Simulation summary

PET-OMAD-S (machine-learned potential) gives tetragonal K₂SnBr₆ a relative total energy (Fm-3m phase taken as zero) of -8.99 meV atom⁻¹.
PBE+D2 gives ZrS₂ (I4₁/amd, tetragonal) (remark: doubtful: it includes the strain energy of another functional's geometry) a relative total energy (Fm-3m phase taken as zero) of -188.3 meV atom⁻¹.